Calculated properties

Calculations on YNi4As2 (yttrium nickel arsenide) in P42/mnm, tetragonal with DFT (r2SCAN) yield a thermal expansion at 300 K (a) of 12.1 ppm/K, a thermal expansion at 300 K (b) of 12.1 ppm/K and a thermal expansion at 300 K (c) of 13.5 ppm/K.
With DFT (r2SCAN), we obtain for ordered Mg0.5Zn0.5S in P-4m2, tetragonal a thermal expansion at 300 K (a) of 7.1 ppm/K, a thermal expansion at 300 K (b) of 7.1 ppm/K and a thermal expansion at 300 K (c) of 4.7 ppm/K.
With DFT (r2SCAN), we obtain for CaNb3O6 (calcium niobium oxide) in Immm, orthorhombic a thermal expansion at 300 K (a) of 5.4 ppm/K, a thermal expansion at 300 K (b) of 11.2 ppm/K and a thermal expansion at 300 K (c) of 3.2 ppm/K.
With r²SCAN+U, we obtain for Th2S3-type Ti2O3 a thermal expansion at 300 K (a) of 9.7 ppm/K, a thermal expansion at 300 K (b) of 13.5 ppm/K and a thermal expansion at 300 K (c) of 5.7 ppm/K. In experiments on Ti2O3 (R-3c), the linear thermal expansion coefficient is -5.8 10⁻⁶/K (along a, 283 to 333 K) and the linear thermal expansion coefficient is 26 10⁻⁶/K (along c, 283 to 333 K).
Calculations on Nb2B3 (niobium boride) in Cmcm, orthorhombic with DFT (r2SCAN) yield a thermal expansion at 300 K (a) of 7.8 ppm/K, a thermal expansion at 300 K (b) of 4.3 ppm/K and a thermal expansion at 300 K (c) of 4.4 ppm/K.
With DFT (r2SCAN), we obtain for scrutinyite (PbO2) a thermal expansion at 300 K (a) of 8.6 ppm/K, a thermal expansion at 300 K (b) of 6.3 ppm/K and a thermal expansion at 300 K (c) of 5.2 ppm/K. Experimentally, PbO2 (rutile, P42/mnm) has a linear thermal expansion coefficient of 8.4 10⁻⁶/K (in the basal plane, 298 K) and a linear thermal expansion coefficient of 9.3 10⁻⁶/K (along c, 298 K).
Calculations on ZnGaAlO4 (zinc gallium aluminum oxide) in Imma, orthorhombic with DFT (r2SCAN) yield a thermal expansion at 300 K (a) of 6.3 ppm/K, a thermal expansion at 300 K (b) of 5.7 ppm/K and a thermal expansion at 300 K (c) of 6.7 ppm/K.
Calculations on V2GaC (vanadium gallium carbide) in P63/mmc, hexagonal with DFT (r2SCAN) yield a thermal expansion at 300 K (a) of 7.3 ppm/K, a thermal expansion at 300 K (b) of 7.3 ppm/K and a thermal expansion at 300 K (c) of 7.8 ppm/K.